{"formula": "YLi2SbTe2Se2", "sg": "P2/m", "xc": "WC", "remark": "doubtful: it includes the strain energy of another functional's geometry", "ΔH_mix relative to Li2YSbTe4 (P2/m) and Li2YSbSe4 (P2/m) [meV atom⁻¹]": 45.50}